Simulation summary

Formula, Space group, Case, Method, Remark, Result
ZnSe, F-43m, "Hf migration by the interstitial mechanism, zinc-blende, charge +2", HSE, -, 3D migration energy barrier Em 0.67 eV
(01-12)-oriented rhombohedral MoAl5 surface, "R-3c, #167", "terminated by half a layer of Al, with Al and Al beneath", r²SCAN, -, E_vac − EF 4.17 eV
SiS2, P21/c, "F on S's site, site 4e at 0.25 0.14 0.49, in the growth that favours it most", r2SCAN+rVV10 with HSE06 band edges, -, charge-state +1 formation energy (EF at the VB maximum) -0.31 eV; charge-state 0 formation energy (EF at the VB maximum) 1.81 eV; charge-state -1 formation energy (EF at the VB maximum) 4.36 eV
Bi6SiTe10, R-3m, "Te vacancy, site 6c at 0 0 0.18", r2SCAN+rVV10 with HSE06 band edges, "further charges may be stable; By its imaginary polar vibration the perfect crystal would distort at 0 K, and these numbers are for the undistorted form", ε(1+/2+) − Ev 0.19 eV; Ec − ε(1+/2+) 0.72 eV; ε(0/1+) − Ev 0.21 eV; Ec − ε(0/1+) 0.70 eV; ε(2-/0) − Ev 0.75 eV; Ec − ε(2-/0) 0.16 eV
trigonal Fr3Lu(PO4)2, "P-3m1, #164", magnesium-on-lutetium substitution, HSE, further charges may be stable, ε(1-/0) − Ev 0.87 eV; Ec − ε(1-/0) 5.21 eV
(100)-oriented monoclinic Ni5O8 surface, "C2/m, #12", "Ni-terminated, with 4 O beneath", r2SCAN+U, -, E_surf 0.79 J/m²
PbB4O7, Pmn21, "B vacancy, site 4b at 0.25 0.82 0.97", r2SCAN with HSE06 band edges, further charges may be stable, "ZPL position for electron capture by a center of charge -2 3.93 eV; reorganization energy for electron capture by the q = -2 defect 1.17 eV; mean energy of the phonons coupled to electron capture by a center of charge -2 80 meV; Huang–Rhys factor S (lower bound, electron capture, q = -2) 14.7; classical electron capture barrier for charge state -2 1.61 eV; PL band maximum ħω_max for radiative capture of a CBM electron in charge state -2 2.75 eV"
monoclinic SrCuSbOSe2, "P2_1/m, #11", vanadium-on-copper substitution, r2SCAN with HSE06 band edges, further charges may be stable, ε(1-/1+) − Ev 1.35 eV; Ec − ε(1-/1+) 0.51 eV; ε(2-/1-) − Ev 1.73 eV; Ec − ε(2-/1-) 0.13 eV; ε(4-/2-) − Ev 1.79 eV; Ec − ε(4-/2-) 0.07 eV